DFT results

(110) intermetallic Sc4ZrNi5 surface in P4/mmm, 8.8 Å film; optPBE-vdW; density of states N(E) averaged over approximately E_F ± 0.2 eV 0.779 states/eV per atom
indium sulfide InS in Pnnm, point defect Ge(S), 1 in 16; HSE (remark: doubtful: it includes the strain energy of another functional's geometry); substitution energy 2.62 eV
nickel bismuth telluride Ni3Bi2Te2, thin (001)-oriented layer, about 12 Å thick (on the ordered crystal's own axes), with As for the outermost Bi; HSE; work function 4.92 eV
barium calcium iridium nitride BaCaIr2N2 in P-4m2, point defect V(Ba)⁰, 24-atom cell, from the pure elements; r²SCAN+SOC (remark: doubtful: it includes the strain energy of another functional's geometry); formation enthalpy 4.23 eV
calcium rhodium fluoride CaRhF6 in R-3, point defect Na(Ca), 1 in 4; r²SCAN; total spin magnetic moment of the cell 5 μB; maximum site-projected spin moment 0.790 μB
cesium calcium bromide CsCaBr3 in Cmcm, (100)-oriented surface, 6.4 Å film; HSE12s; electron affinity χ 1.53 eV
(001) Au2GeBi2 surface in P-1, 9.0 Å film; GGA-PBEsol (remark: doubtful); work function 4.04 eV
wurtz-stannite Cu2CdSiS4, point defect Bi(S) (site 1 of 3), 1 in 16; N12-SX; calculated HOMO-LUMO gap 0.808 eV; total spin magnetic moment of the cell 0.997 μB; maximum site-projected spin moment 0.293 μB
wolframite-type InVO4, point defect Ti(In), 1 in 4; GGA-PBEsol; total spin magnetic moment of the cell 1 μB; maximum site-projected spin moment 0.342 μB
barium magnesium copper arsenide BaMgCuAs2 in I-4m2, (100)-oriented surface, 8.4 Å film; HSE (remark: doubtful: it includes the strain energy of another functional's geometry); γ_surf 0.67 J m-2
cesium scandium cadmium chloride CsScCdCl6 in P312, (11-20)-oriented surface, 13.3 Å film; PET-OMat-S (machine-learned potential); γ_surf 0.13 J m-2
(010) Ca2PF surface in Pmmn, 8.5 Å film; WC; ionization potential (IP) 2.15 eV
(100) intermetallic Zr2Ni2Sn surface in P42/mnm, 10.5 Å film; HSEsol; density of states N(E) averaged over approximately E_F ± 0.2 eV 0.515 states/eV per atom
(10-10) MAX-phase Mo2GaC surface, 7.9 Å film; r²SCAN; mean NN distance 2.212 Å; slab thickness between the outermost nuclei 6.545 Å; shortest interatomic distance 2.043 Å
intermetallic V14MoIr in P4/mmm, point defect Vac(V)⁰ (site 3 of 5), 32-atom cell; GGA-PBEsol; density of states N(E) averaged over approximately E_F ± 0.4 eV 1.210 states/eV per atom
InSO3H in P-1; GGA-PBEsol; formation energy from the elements -1.02 eV atom⁻¹
Ga6NP3As2 in P1; r²SCAN; lattice parameter along the a axis 3.802 Å; b-axis lattice constant 6.593 Å; cell length c 10.03 Å
Cs4RhO4 in C2/m; GGA-PBEsol; net magnetic moment μ 0.33 μB per atom
(101) intermetallic CaPd4Sn2 surface in I4/mcm, 14.5 Å film; GGA-PBEsol; work function 4.17 eV
sodium aluminum selenide NaAlSe2 in C2/c, (010)-oriented surface, 13.2 Å film; PBEsol+D3(BJ); calculated E_g (direct) 2.686 eV
(100) Cu2CdGeS4 surface in I-42m, 10.9 Å film; GGA-PBEsol; γ_surf 0.84 J m-2
lutetium hafnium nitride Lu4HfN4 in I4/m; PET-OMat-S (machine-learned potential); polycrystalline shear modulus in the Voigt-Reuss-Hill approximation 108.1 GPa; E_Hill 260.0 GPa; C11 291.7 GPa; C12 61.76 GPa; C13 84.34 GPa; C33 267.5 GPa
PdCu2Sn2 in P-6m2, (11-20) surface, 4.4 Å film; HSE; density of states N(E) averaged over approximately E_F ± 0.2 eV 0.308 states/eV per atom
silver zinc indium selenide AgZnInSe3 in Cm, (010)-oriented surface, 6.2 Å film; optB88-vdW (remark: doubtful: it includes the strain energy of another functional's geometry); γ_surf 0.45 J m-2
PtAu in P4/nmm, neutral Pt-on-Au antisite, 36-atom cell; r²SCAN; mean outward displacement of first-shell atoms from the defect site -0.015 Å; maximum host-atom displacement 0.029 Å
PtTa2S6 in C2/m, sheet, 2 layers; rVV10; cleaving energy 0.47 J m-2
(100) intermetallic Zr2Co2Al surface in P4/mbm, 10.3 Å film; r²SCAN; work function 3.51 eV
Na2Li2RuO4 in C2/m, Hg substituting for Li, 1 in 6; HISS (remark: not the ground state); calculated HOMO-LUMO gap 1.485 eV; total spin magnetic moment of the cell 5 μB; maximum site-projected spin moment 1.348 μB
intermetallic CoPtCu3 in Cm; HSE; atomic volume 12.9 Å³ per atom
VMoTaO6 in P-421m; r²SCAN; density of states N(E) averaged over approximately E_F ± 0.4 eV 0.310 states/eV per atom
palladium nickel selenide Pd3NiSe6 in R3, point defect S(Se) (site 1 of 2), 1 in 24; optB88-vdW (remark: doubtful); density of states N(E) averaged over approximately E_F ± 0.4 eV 0.519 states/eV per atom
Si8CGe7 in Pm, point defect Ga(Si) (site 3 of 8), 1 in 16; LDA; density of states N(E) averaged over approximately E_F ± 0.4 eV 0.142 states/eV per atom